Calculated properties

Zn3In2O6 (space group R3m) by r²SCAN -> volume per atom 12.7 Å3/atom
TaMgYSrO<sub>6</sub> (100) surface (space group P2<sub>1</sub>) by r²SCAN -> surface energy σ 1.36 J m-2
3R β-copper(I) thiocyanate by HSE -> formation energy 0.13 eV per atom
TiZrSrBaN<sub>4</sub> (space group P4mm) by r²SCAN -> volume per atom 16.4 Å3/atom
PdBaO<sub>2</sub> (space group Pnma) by r²SCAN -> shear modulus G 26 GPa, Young's modulus (Y) 69 GPa
TaZnMgN<sub>3</sub> (space group Cc) by HSE -> formation energy -0.85 eV per atom
TiNdSbO<sub>6</sub> (space group P-1), gap: HSE06, wavelength: 589, thickness: 500 by r2SCAN with independent particles and HSE06's gap, at 589 nm (remark: 4f levels left out) -> n at 589 nm (for ħω < direct E<sub>g</sub>) 2.05, optical birefringence at λ = 589 nm (provided ħω is below the direct bandgap) 0.096
AcLi<sub>6</sub>Sb<sub>3</sub> (space group R-3m) by r²SCAN -> volume per atom 21.8 Å3/atom
Zr<sub>3</sub>O<sub>5</sub>Cl<sub>2</sub> (space group C2/m) by r²SCAN -> bulk modulus K 43 GPa
MoWSn<sub>2</sub>Ti<sub>2</sub>O<sub>14</sub> (space group P-1) by r2SCAN+rVV10 -> shear modulus G 50 GPa, Young's modulus (Y) 130 GPa
potassium cyanamide (space group C2/m) by r²SCAN -> mass density 2.19 g cm⁻³, ΔE vs. competing phases -161 meV/atom, cohesive energy (E<sub>coh</sub>) 4.38 eV per atom
SnInRh (space group Fmmm) by r²SCAN -> mass density 9.42 g cm⁻³, ΔE vs. competing phases 70 meV/atom, cohesive energy (E<sub>coh</sub>) 4.09 eV per atom, D(E<sub>F</sub>) 0.39 per eV per atom
Nb<sub>3</sub>AgO<sub>8</sub> (space group C2/c) by r²SCAN -> computed E<sub>g</sub> 1.93 eV
Au<sub>2</sub>ZnO<sub>4</sub> (space group C2/m) by HSEsol -> computed E<sub>g</sub> 2.57 eV
Hf<sub>2</sub>ULi<sub>6</sub>N<sub>6</sub> (space group P-31m), neutral nitrogen monovacancy (V<sub>N</sub>), N-rich regime by r²SCAN -> formation enthalpy 4.35 eV
CaTbGaTe4 (space group Pnma) by r2SCAN+rVV10 (remark: 4f moments left out) -> magnetic moment per atom 0.00 μB/atom